| formula | symmetry | method | bulk modulus [GPa] |
|---|---|---|---|
| cubic NiIrCuGa | F-43m | r²SCAN | 219 |
| orthorhombic Ti5MoMn6 | Immm | r²SCAN | 139 |
| orthorhombic Ba2RhPtBi4 | Amm2 | r²SCAN+rVV10 | 59 |
| orthorhombic Ba4Ag3Ga | Pmm2 | r²SCAN | 23 |
| rhombohedral NaErO2 | R-3m | r²SCAN | 96 |
| orthorhombic Nb12SnSb3 | Pmmm | r²SCAN | 179 |
| trigonal CaMn2P2 | P-3m1 | r²SCAN | 64 |
| orthorhombic AgAlSnS4 | Imma | r²SCAN | 79 |
| orthorhombic Y3Ga5 | Pnma | r²SCAN | 77 |
| TaVAl | Amm2 | r²SCAN | 174 |
| orthorhombic Ag5BiSe4 | Immm | r²SCAN | 58 |
| orthorhombic YScZr2N4 | Imma | r²SCAN | 225 |
| Y3Pd3Cu | Imm2 | r²SCAN | 91 |
| tetragonal LiPd2Tl | I4/mmm | r²SCAN | 106 |
| Ba2VF6 | P21/c | r²SCAN+U | 40 |
| rhombohedral La2Mg2Zn15 | R-3m | r²SCAN | 80 |